Relaxed structures from a DFT study of a C vacancy near the interface of nitrided SiO2 on the polar faces of 4H-SiC

They can include metastable forms and reference structures, such as a clean host or a free molecule. Learned potentials proposed many of the starting structures, and made any amorphous part.

A periodic cell (C165H6N26O124Si244, charge +1, net moment 1 μB), relaxed in HSE06:
565
Lattice="10.6704 11.089 0 -11.524 11.089 0 -0.4669 -0.38 26.8402" pbc="T T T"
Si 5.156 7.83 0.408
C 3.302 7.289 0.454
C 0.21 7.914 0.63
C -3.527 11.784 0.557
C 7.569 11.751 0.581
C 1.611 13.145 0.727
C -9.48 13.152 0.72
C 2.862 18.376 0.709
C -0.221 19.026 0.702
C -4.759 6.506 0.759
N 5.422 9.524 0.85
C -1.388 14.023 0.823
C -0.965 2.901 0.853
C 1.227 5.05 0.862
N -2.715 8.776 0.906
N 8.381 8.768 0.931
N -5.682 9.558 0.894
N 2.468 10.241 0.931
N -0.54 10.959 0.907
N -6.505 12.46 0.947
C 0.791 16.142 0.886
N -0.971 22.043 0.93
N -8.638 10.242 0.964
N 4.59 12.435 0.956
N -4.418 14.699 1.001
N 6.675 14.677 1.004
N -7.308 15.363 0.982
N 3.775 15.357 0.999
N -1.85 5.815 1.059
N -2.28 16.909 1.051
C -5.209 17.636 1.083
Si 2.034 8.528 1.239
Si 2.982 5.533 1.346
Si -6.066 7.846 1.301
Si -1.038 9.27 1.282
Si -3.984 9.999 1.271
Si 7.112 9.976 1.282
Si -1.784 12.214 1.32
Si 9.308 12.197 1.347
Si -1.466 20.365 1.327
Si 0.777 3.324 1.438
Si -3.051 7.066 1.422
Si -6.947 10.749 1.383
Si 4.152 10.72 1.359
Si -9.934 11.408 1.369
Si 1.162 11.405 1.357
Si -4.831 12.985 1.367
Si 6.265 12.97 1.375
Si -7.75 13.672 1.375
Si 3.343 13.661 1.38
Si 0.346 14.414 1.442
Si -5.672 15.867 1.439
Si 2.526 16.596 1.441
Si -3.474 18.16 1.444
Si 1.571 19.632 1.355
Si -2.317 4.121 1.464
Si -0.153 6.237 1.463
Si -2.739 15.217 1.462
Si 5.423 15.854 1.454
Si -0.582 17.332 1.491
C 2.932 5.611 3.248
C -6.098 7.766 3.213
C 2.058 8.46 3.176
C -0.94 9.218 3.199
C -3.953 10.023 3.196
C 7.106 9.994 3.211
C 1.174 11.451 3.248
C -1.824 12.211 3.222
C 9.259 12.201 3.244
C 1.57 19.58 3.248
C -1.393 20.317 3.237
C 0.766 3.337 3.303
C -2.256 4.077 3.324
C -0.1 6.282 3.316
C -3.113 7.052 3.294
C -6.944 10.729 3.266
C 4.177 10.683 3.252
C -9.935 11.465 3.26
C -4.801 12.947 3.257
C 6.295 12.928 3.264
C -7.795 13.681 3.269
C 3.303 13.657 3.273
C 0.332 14.411 3.307
C -2.681 15.168 3.325
C -5.655 15.933 3.325
C 5.438 15.908 3.318
C 2.464 16.642 3.308
C -0.544 17.369 3.341
C -3.549 18.14 3.328
Si -2.239 10.474 3.847
Si 0.314 1.599 3.899
Si 2.48 3.836 3.905
Si -0.538 4.557 3.93
Si -3.533 5.323 3.937
Si 1.607 6.78 3.896
Si -1.395 7.527 3.905
Si -4.392 8.293 3.873
Si -7.38 9 3.878
Si 3.713 9.003 3.925
Si 0.754 9.722 3.856
Si 8.847 10.467 3.877
Si -5.235 11.224 3.891
Si 5.86 11.222 3.904
Si 2.874 11.937 3.9
Si -8.226 11.955 3.904
Si -0.112 12.68 3.891
Si -3.102 13.43 3.905
Si 7.989 13.432 3.912
Si -6.089 14.171 3.919
Si 5.012 14.169 3.913
Si 2.039 14.904 3.925
Si -0.963 15.638 3.941
Si 4.165 17.145 3.918
Si 1.173 17.868 3.925
Si -1.818 18.625 3.942
Si 0.306 20.825 3.891
Si 4.596 6.033 3.976
Si 6.74 8.293 3.953
Si -3.949 16.403 3.953
C 0.311 1.603 5.786
C 2.463 3.84 5.789
C -0.538 4.565 5.805
C -3.532 5.319 5.812
C 4.591 6.058 5.825
C 1.602 6.785 5.788
C -1.399 7.529 5.79
C -4.395 8.278 5.777
C 6.704 8.275 5.817
C -7.379 9 5.781
C 3.722 8.993 5.796
C 0.747 9.72 5.757
C -2.247 10.469 5.752
C 8.841 10.469 5.773
C -5.238 11.221 5.788
C 5.858 11.218 5.797
C 2.878 11.948 5.788
C -8.225 11.961 5.794
C -0.112 12.683 5.78
C -3.099 13.43 5.793
C 7.994 13.432 5.798
C -6.08 14.178 5.8
C 5.016 14.175 5.797
C 2.032 14.914 5.804
C -0.964 15.649 5.815
C -3.955 16.405 5.825
C 4.162 17.147 5.801
C 1.17 17.873 5.809
C -1.825 18.62 5.818
C 0.307 20.822 5.784
Si 0.746 3.333 6.408
Si -2.255 4.08 6.412
Si 2.874 5.558 6.429
Si -0.121 6.298 6.408
Si -3.111 7.045 6.42
Si -6.095 7.779 6.423
Si 2.008 8.499 6.432
Si -0.968 9.248 6.405
Si -3.957 9.991 6.408
Si 7.139 10.004 6.436
Si -6.947 10.724 6.418
Si 4.154 10.73 6.431
Si 1.167 11.446 6.396
Si -9.932 11.455 6.407
Si -1.821 12.186 6.396
Si 9.274 12.195 6.404
Si -4.804 12.939 6.425
Si 6.29 12.947 6.429
Si -7.787 13.686 6.416
Si 3.312 13.682 6.416
Si 0.322 14.412 6.414
Si -2.676 15.16 6.42
Si -5.652 15.897 6.445
Si 5.433 15.908 6.428
Si 2.46 16.645 6.421
Si -0.54 17.383 6.425
Si -3.525 18.122 6.449
Si 1.59 19.597 6.431
Si -1.394 20.342 6.431
Si 5.003 7.777 6.458
C -1.398 1.099 8.278
C 0.747 3.334 8.287
C -2.261 4.085 8.28
C -5.242 4.816 8.312
C 2.885 5.559 8.299
C -0.123 6.305 8.282
C -3.108 7.041 8.309
C -6.098 7.774 8.311
C 5 7.773 8.329
C -9.084 8.507 8.325
C 2.013 8.504 8.322
C -0.967 9.255 8.298
C -3.962 9.991 8.299
C 7.135 9.991 8.317
C -6.95 10.724 8.311
C 4.148 10.72 8.318
C -9.931 11.45 8.283
C 1.167 11.444 8.274
C -1.825 12.185 8.272
C -4.809 12.947 8.31
C 6.288 12.946 8.312
C -7.783 13.691 8.29
C 3.315 13.684 8.29
C 0.319 14.418 8.292
C -2.688 15.172 8.286
C -5.668 15.906 8.322
C 2.46 16.645 8.296
C -0.551 17.392 8.295
C -3.534 18.128 8.329
C -1.396 20.346 8.316
Si -0.995 2.835 8.866
Si -3.958 3.59 8.938
Si 1.169 5.092 8.892
Si -1.822 5.801 8.931
Si -4.818 6.543 8.943
Si -2.677 8.769 8.936
Si -5.669 9.491 8.947
Si -11.63 10.981 8.943
Si -0.535 10.977 8.933
Si -3.529 11.712 8.935
Si 7.57 11.718 8.944
Si -6.519 12.451 8.941
Si 4.579 12.452 8.945
Si -9.481 13.163 8.889
Si 1.616 13.159 8.886
Si -1.422 13.918 8.868
Si -4.383 14.674 8.944
Si 3.725 15.41 8.949
Si 0.747 16.178 8.893
Si -2.244 16.886 8.944
Si -7.801 7.274 8.959
Si 3.292 7.274 8.969
Si 0.297 8.017 8.952
Si 5.428 9.493 8.962
Si -8.659 10.231 8.959
Si 2.436 10.23 8.959
Si -7.373 15.41 8.956
Si -5.242 17.629 8.961
Si -0.125 19.105 8.96
Si -3.101 19.858 8.953
C -1.005 2.833 10.711
C 1.171 5.106 10.748
C -9.471 13.154 10.746
C 1.625 13.15 10.744
C -1.433 13.92 10.713
C 0.744 16.193 10.749
C -3.952 3.595 10.828
C -1.819 5.798 10.828
C -4.817 6.542 10.834
C -2.677 8.778 10.826
C -5.678 9.482 10.844
C -11.625 10.99 10.842
C -0.529 10.989 10.835
C -3.53 11.72 10.829
C 7.569 11.721 10.834
C -6.526 12.453 10.833
C 4.571 12.451 10.835
C -4.379 14.684 10.833
C -2.245 16.886 10.838
C -5.243 17.631 10.848
C -3.103 19.866 10.839
C -7.812 7.266 10.861
C 3.284 7.267 10.867
C 0.284 8.015 10.856
C 5.419 9.481 10.853
C -8.668 10.226 10.866
C 2.429 10.225 10.864
C -7.371 15.416 10.859
C 3.725 15.413 10.853
C -0.142 19.103 10.863
Si 0.739 3.332 11.143
Si 0.311 14.419 11.141
Si -1.381 1.143 11.439
Si -2.225 4.062 11.436
Si -3.102 7.046 11.429
Si -1.809 12.229 11.435
Si -4.819 12.959 11.442
Si 6.279 12.961 11.441
Si -2.651 15.149 11.441
Si -3.527 18.135 11.442
Si -5.228 4.82 11.474
Si 2.848 5.537 11.495
Si -0.117 6.274 11.488
Si -6.107 7.749 11.491
Si 4.99 7.75 11.502
Si -9.107 8.492 11.488
Si 1.987 8.493 11.489
Si -0.976 9.279 11.473
Si -3.973 9.998 11.453
Si 7.126 9.999 11.46
Si -6.952 10.724 11.463
Si 4.144 10.724 11.466
Si -9.927 11.483 11.506
Si 1.167 11.481 11.504
Si -7.814 13.687 11.465
Si 3.282 13.686 11.461
Si -5.653 15.908 11.485
Si 2.422 16.626 11.489
Si -0.54 17.362 11.493
Si -1.399 20.369 11.481
C 0.738 3.329 12.865
C 0.31 14.415 12.863
C -1.366 1.172 13.334
C -3.097 7.058 13.289
C -3.987 10.01 13.337
C 7.112 10.01 13.341
C -1.794 12.259 13.33
C -4.838 12.974 13.308
C 6.26 12.974 13.306
C -3.521 18.148 13.302
C -2.191 4.05 13.351
C -5.192 4.83 13.383
C 2.826 5.502 13.428
C -0.127 6.251 13.435
C -6.127 7.72 13.408
C 4.969 7.722 13.419
C -9.127 8.483 13.37
C 1.966 8.484 13.37
C -0.986 9.313 13.378
C -6.958 10.712 13.351
C 4.138 10.71 13.353
C -7.832 13.702 13.37
C 3.262 13.7 13.365
C -2.616 15.138 13.353
C -5.614 15.921 13.394
C 2.397 16.589 13.421
C -0.552 17.339 13.442
C -1.409 20.403 13.386
C -9.928 11.507 13.49
C 1.167 11.504 13.488
Si 0.362 1.841 13.89
Si -2.688 2.359 13.922
Si 2.213 3.736 13.882
Si -0.371 4.382 13.892
Si -3.435 5.332 13.911
Si -1.421 7.583 13.947
Si -7.411 8.981 13.926
Si 3.68 8.982 13.933
Si -2.296 10.556 13.942
Si 8.805 10.557 13.947
Si -5.268 11.253 13.946
Si 5.83 11.252 13.944
Si -0.066 12.928 13.887
Si -3.114 13.447 13.92
Si 1.786 14.824 13.878
Si -0.796 15.47 13.894
Si -3.854 16.421 13.924
Si -6.547 5.96 14.044
Si -4.396 8.263 13.961
Si 6.702 8.265 13.971
Si -8.185 11.979 14.006
Si 2.909 11.978 14.003
Si -6.099 14.219 13.992
Si 4.995 14.217 13.984
Si -1.842 18.673 13.957
Si 4.554 5.962 14.056
Si 1.566 6.733 14.08
Si -10.375 9.744 14.066
Si 0.714 9.743 14.066
Si 1.142 17.82 14.085
C 0.737 3.301 15.177
C 0.311 14.387 15.176
H -4.383 8.256 15.441
H 6.716 8.261 15.45
O -3.156 5.46 15.523
O -7.61 8.938 15.547
O -3.558 16.546 15.534
O -2.707 2.195 15.56
O 3.47 8.94 15.553
O -2.552 10.747 15.574
O 8.548 10.747 15.578
O -7.88 12.067 15.627
O 3.216 12.063 15.624
O -3.131 13.286 15.556
O 4.552 5.682 15.693
N -1.604 7.782 15.655
N -5.225 11.512 15.687
N 5.875 11.507 15.682
N 4.945 14.198 15.742
O 4.106 16.759 15.679
N -2.015 18.871 15.667
N 0.721 9.429 15.809
N -6.148 14.204 15.752
N 0.313 20.519 15.807
N 1.622 6.798 15.856
N 1.206 17.887 15.863
Si -3.604 11.855 16.187
Si 7.493 11.852 16.191
H 0.721 3.272 16.265
Si -8.966 8.441 16.285
Si 2.113 8.441 16.291
Si -6.467 12.568 16.295
Si 4.632 12.561 16.285
H 0.295 14.359 16.263
Si -2.126 6.328 16.416
Si -2.528 17.415 16.43
O -0.756 5.45 16.669
Si -0.637 8.777 16.688
Si -6.506 15.597 16.736
Si 4.575 15.587 16.721
O -1.158 16.54 16.695
Si -1.041 19.873 16.692
Si 0.588 6.257 17.159
Si 0.184 17.355 17.183
O -4.993 5.2 17.686
O -2.891 6.782 17.734
O 0.016 7.684 17.708
O -5.399 16.284 17.712
O -0.398 18.782 17.719
O -8.517 8.446 17.813
O 2.558 8.447 17.82
O -1.357 9.678 17.822
O -3.617 11.984 17.764
O 7.474 11.97 17.768
O -7.598 15.038 17.837
O 3.496 15.019 17.832
O -3.292 17.861 17.75
O -1.735 20.8 17.818
O -6.623 12.628 17.911
O 4.49 12.613 17.899
Si -4.243 6.368 18.501
Si -4.642 17.455 18.524
O 1.11 5.643 18.587
O 0.714 16.762 18.62
O -5.145 7.702 18.68
O 5.976 7.699 18.691
Si 3.57 13.671 18.743
O 0.266 0.684 18.826
O -0.131 11.718 18.758
Si -7.533 13.696 18.756
O -9.016 13.095 18.949
O 2.091 13.06 18.917
Si -1.092 10.481 19.194
Si 10.009 10.492 19.209
Si -8.639 8.879 19.348
O -5.062 10.361 19.316
O 6.01 10.36 19.328
Si -3.904 11.5 19.267
Si 7.187 11.484 19.273
Si 2.453 8.841 19.367
O -9.044 10.443 19.366
O 2.068 10.411 19.424
Si 1.287 11.828 19.534
Si -9.814 11.854 19.558
Si -5.568 8.863 19.728
Si 5.529 8.851 19.738
O 8.562 10.83 19.763
O -2.514 10.888 19.77
O -3.702 5.806 19.904
O -4.088 16.926 19.939
Si 0.625 6.366 19.995
O -7.157 8.81 19.973
O 3.941 8.757 19.977
Si 0.242 17.494 20.031
O -1.017 6.257 20.086
O 1.422 7.801 20.086
O -4.124 12.843 20.135
O 7.005 12.832 20.143
O -1.395 17.335 20.145
O 0.998 18.95 20.083
O -6.934 13.913 20.234
O 4.171 13.864 20.222
O -0.387 9.844 20.547
O -0.809 20.938 20.559
Si -2.341 5.553 20.737
Si -2.731 16.628 20.766
O -2.194 3.931 20.881
O -2.606 15.001 20.862
O -4.892 8.478 21.137
O 6.22 8.48 21.145
O 0.933 12.023 21.115
O -10.113 11.991 21.158
Si -3.191 2.734 21.343
Si -3.623 13.824 21.332
O 1.061 5.583 21.356
O 0.747 16.788 21.405
Si 4.687 13.714 21.742
Si -10.898 10.721 21.82
Si 0.187 10.74 21.797
Si -6.415 13.763 21.753
O -4.988 14.521 21.882
O 6.098 14.496 21.88
O -3.51 10.446 22.15
O 7.578 10.485 22.139
O -2.609 6.213 22.178
O -6.109 12.231 22.192
O 5.032 12.188 22.188
O -2.985 17.215 22.245
O -2.47 1.879 22.522
Si -4.515 9.24 22.492
Si 6.617 9.248 22.488
O -2.911 12.951 22.502
O -0.586 0.096 22.758
O -9.849 9.965 22.799
O 1.274 10.028 22.759
O -1.017 11.179 22.753
O 3.549 14.226 22.753
O -7.527 14.306 22.779
Si 1.03 5.769 22.953
Si -2.572 11.444 22.989
Si 8.53 11.454 22.997
Si 0.839 16.889 23.007
O -5.807 9.857 23.228
O 5.323 9.82 23.265
O 1.449 7.254 23.431
O 7.405 8.232 23.427
Si -3.431 6.646 23.474
O -3.808 8.201 23.462
Si -6.253 11.367 23.547
O 1.387 15.474 23.528
Si -3.804 17.754 23.505
O 1.879 18.028 23.479
O 2.004 4.668 23.585
O 3.914 6.997 23.644
Si 4.866 11.337 23.55
O -4.763 5.744 23.655
O -0.388 5.652 23.693
O -5.187 16.946 23.701
O -0.553 17.212 23.759
O -7.808 11.349 23.901
O 3.308 11.37 23.882
Si 2.74 14.773 24.026
Si 3.238 3.782 24.078
Si 2.042 10.424 24.126
Si -9.074 10.4 24.158
Si 4.978 6.132 24.494
Si 2.622 7.536 24.477
O -2.908 11.119 24.558
O 8.19 11.084 24.558
O -6.545 7.348 24.724
Si -5.84 5.89 24.837
O -2.547 6.536 24.806
Si -8.14 7.555 24.81
O 2.605 9.094 24.841
O 5.709 11.918 24.825
O -5.386 11.962 24.802
O 3.733 15.8 24.78
O -2.926 17.616 24.838
O 4.319 4.699 24.885
O -8.567 9.09 24.93
O -8.926 13.739 25.048
Si -1.105 5.946 25.111
O 1.091 11.245 25.133
O -10.018 11.283 25.12
O 2.207 13.657 25.072
Si -1.426 17.143 25.116
O -0.06 2.213 25.238
O -0.479 13.269 25.235
O -2.848 2.306 25.407
O -3.252 13.457 25.379
Si 7.172 11.896 25.537
Si -3.92 11.956 25.518
O -1.563 15.568 25.505
Si 1.427 1.71 25.677
O -1.296 4.437 25.65
O 5.222 7.158 25.735
Si 1.001 12.763 25.688
Si -1.792 14.005 25.846
Si -1.402 2.861 25.886
O 2.466 6.709 25.896
O -0.344 7.057 26.081
O -5.011 5.865 26.218
O 2.079 17.834 26.151
O -0.748 18.231 26.15
H 0.768 4.669 26.611
H 0.357 15.773 26.637
